First-principles data

Ga2AlP2As (I-4m2), (001)-plane biaxial strain: -2.25% | DFT-LDA | energy difference ΔE with respect to the unstrained lattice 9.227 meV/atom | ⟨σ_∥⟩ (tension positive) -3.203 GPa